MnFeCo2 (space group P4/mmm), (210) surface
functional: r2SCAN
surface energy: 2.7 J/m²

nickel rhodium telluride (Ni3RhTe8) (space group R-3, #148), (10-11) slab
functional: r2SCAN
surface energy: 0.3 J/m²